Q: What does DD-PBE0 on HSE06 geometries give for a Tc-on-Ga substitution in hexagonal gallium nitride (charge +1, spin 1/2, about Cs symmetry, nucleus: Ga with 4 N at 1.94 to 1.97 Å, 3.28 Å from the atom with the most spin, mean of 2 alike)?
A: The e²qQ/h for ⁶⁹Ga is 6.96 MHz and the spin density integrated over the atom's Voronoi cell is 0.003 electrons.

Q: What does PBEsol on HSE06 geometries give for a missing Ga atom adjacent to Ca on the Ga site (V_Ga–Ca_Ga) in beta-gallium sesquioxide (charge -1, spin 1/2, on the Ga site with 4 O at a mean 1.84 Å and the Ga site with 6 O at a mean 2.00 Å, about C1 symmetry, nucleus: Ga with 4 O at 1.83 to 1.85 Å, 3.96 Å from the atom with the most spin)?
A: The e²qQ/h for ⁶⁹Ga is 16.6 MHz and the spin density integrated over the atom's Voronoi cell is 0.002 electrons.